Task: estimate the DFT-r2SCAN result for the Nb2W3(118) surface (I4/mmm, tetragonal).
Answer: work function φ 3.92 eV

Task: estimate the DFT-r2SCAN result for the (10-18) surface of Sc3ZnGa2 (P-3m1).
Answer: work function φ 3.60 eV

Q: What does DFT-r2SCAN give for the Tl7S5(31-1) surface (C2/m, monoclinic)?
A: The work function φ is 4.43 eV.

Measurements on CoSi (P213) find a work function of 4.87 eV (polycrystal).
Q: What does DFT-r2SCAN give for the ε-CoSi(210) surface (no spin)?
A: The work function φ is 4.88 eV.

Task: estimate the DFT-r2SCAN result for the (01-12) surface of Tm3Mg2Al (P-3m1).
Answer: work function φ 3.83 eV

Q: What does r²SCAN+rVV10 give for the Sc2InSe(10-11) surface (P6_3/mmc, hexagonal)?
A: The work function φ is 3.69 eV.

Q: What does DFT-r2SCAN give for the Hf6Zr3N(100) surface (Cmc2_1, orthorhombic)?
A: The work function φ is 3.10 eV.

Q: What does DFT-r2SCAN give for the PrNb2Ir2(105) surface (I4/mmm, tetragonal)?
A: The work function φ is 3.43 eV.

Q: What does DFT-PBEsol give for the Ta3W2(105) surface (I4/mmm, tetragonal)?
A: The work function φ is 4.86 eV.

Task: estimate the r²SCAN+rVV10 result for the (310) surface of NdCu2Sn2 (C2/m).
Answer: work function φ 4.13 eV

Task: estimate the DFT-r2SCAN result for the (121) surface of Al4Si (I4/m).
Answer: work function φ 4.03 eV

Q: What does r²SCAN+rVV10 give for the Y2PtSe(010) surface (Cmcm, orthorhombic)?
A: The work function φ is 3.10 eV.

Task: estimate the DFT-r2SCAN result for the Y2GeO2(102) surface (I4/mmm, tetragonal).
Answer: work function φ 2.73 eV

Q: What does DFT-r2SCAN give for the Sr2PdSn6(101) surface (Cmce, orthorhombic)?
A: The work function φ is 3.38 eV.

Q: What does r²SCAN+rVV10 give for the Y2Hf2N3(001) surface (C2/m, monoclinic)?
A: The work function φ is 3.83 eV.

Task: estimate the DFT-r2SCAN result for the Ir7Sn4B3(21-30) surface (P6_3/m, hexagonal).
Answer: work function φ 4.88 eV

Q: What does r²SCAN+rVV10 give for the Ca2GdO3(10-11) surface (P-3m1, trigonal)?
A: The work function φ is 3.19 eV.

Task: estimate the DFT-r2SCAN result for the Sr2Pd2In(11-1) surface (C2/c, monoclinic).
Answer: work function φ 2.94 eV

Task: estimate the DFT-r2SCAN result for the Fe5Pd7(20-1) surface (C2/m, monoclinic).
Answer: work function φ 4.62 eV

Task: estimate the DFT-r2SCAN result for the V2InN(10-10) surface (P6_3/mmc, hexagonal).
Answer: work function φ 3.86 eV

Q: What does DFT-r2SCAN give for the SrAu2As4(117) surface (Fddd, orthorhombic)?
A: The work function φ is 4.15 eV.

Q: What does r²SCAN+rVV10 give for the Zr2Si(312) surface (I4/mcm, tetragonal)?
A: The work function φ is 3.77 eV.

Q: What does DFT-r2SCAN give for the PaOs(010) surface (Cmcm, orthorhombic)?
A: The work function φ is 3.29 eV.

Q: What does DFT-r2SCAN give for the (001) surface of Bi2GaO5 (C2/c)?
A: The work function φ is 5.64 eV.

Q: What does DFT-r2SCAN give for the CoAl2(111) surface (Fm-3m, cubic) (no spin)?
A: The work function φ is 4.30 eV.

Task: estimate the r²SCAN+rVV10 result for the Ag2CuSbSe4(001) surface (I-42m, tetragonal).
Answer: work function φ 4.95 eV

Q: What does r²SCAN+rVV10 give for the (103) surface of Co2AuTe4 (C2/m) (no spin)?
A: The work function φ is 4.72 eV.

Q: What does r²SCAN+rVV10 give for the ScZr2Sb(212) surface (P4_2/mmc, tetragonal)?
A: The work function φ is 3.47 eV.

Q: What does DFT-r2SCAN give for the (110) surface of V2RhIr5 (P4/mmm)?
A: The work function φ is 4.60 eV.

Q: What does DFT-PBEsol give for the Hf3NiGe3(20-1) surface (C2/m, monoclinic) (no spin)?
A: The work function φ is 4.48 eV.

Q: What does DFT-r2SCAN give for the EuInN(110) surface (P4/nmm, tetragonal)?
A: The work function φ is 2.97 eV.

Task: estimate the DFT-r2SCAN result for the Y2Rh2In(301) surface (P4/mbm, tetragonal).
Answer: work function φ 3.50 eV